Calculations on Bi2Sb2S3TeSe2 in Cm with PBE+D3(BJ) yield an average nearest-neighbor distance around Te (CN = 2) of 2.995 Å and an average nearest-neighbor distance around Se (CN = 2) of 2.716 Å. Calculations on BiSb3STe2Se3 in Cm with PBE+D3(BJ) yield an average nearest-neighbor distance around Te (CN = 2) of 2.937 Å and an average nearest-neighbor distance around Se (CN = 2) of 2.799 Å. Calculations on ordered Sb2Te1.25S1.75 in Pm with PBE+D3(BJ) yield an average nearest-neighbor distance around Te (CN = 2) of 2.933 Å.